Calculations on TaW$_{2}$Mo(1 1 0) surface in F$\bar{4}$3m (9.0 Å thick) with DFT (r2SCAN) yield a work function of 4.70 eV.
With HSE03, we obtain for InGa$_{2}$As$_{2}$Sb(1 0 0) surface in Imm2 (8.4 Å thick) a calculated minimum direct band gap of 1.476 eV.
Calculations on an indium-for-mercury substitution in Mg$_{2}$HgS$_{3}$ in Fdd2 (site fraction 1/4) with DFT (r2SCAN) yield an energy of substitution of 0.04 eV.
Calculations on Rb$_{5}$Au$_{3}$O$_{2}$(1 0 0) surface in Pbam (14.6 Å thick) with hybrid DFT (HSE06) yield a specific surface energy of 0.22 J/m^2.
Calculations on neutral interstitial tellurium in Pb$_{6}$S$_{2}$SeTe$_{3}$ in C2 (36-atom supercell, elemental reference states) with r2SCAN+rVV10+SOC (remark: doubtful: it includes the strain energy of another functional's geometry) yield a defect formation enthalpy ΔH$_{f}$ of 1.68 eV.
With N12, we obtain for Zn$_{5}$S$_{3}$Se$_{2}$(1 0 0) surface in Imm2 (3.9 Å thick) an E$_{vac}$ − E$_{CBM}$ of 2.95 eV.
Calculations on a nitrogen-for-oxygen substitution (site 3 of 3) in Rb$_{2}$LiAsO$_{4}$ in Cmc2$_{1}$ (site fraction 1/24) with DFT (PBEsol) (remark: doubtful) yield a calculated widest DOS gap near the Fermi level E$_{F}$ of 2.445 eV.
With DFT (PBEsol), we obtain for Mn$_{3}$SnN in Cmcm a magnetic moment of 1.20 μ_B/atom. Experimentally, Mn3SnN (perovskite, Pm-3m) has a saturation moment per atom of 0.396 μB (ferromagnetic, per Mn atom).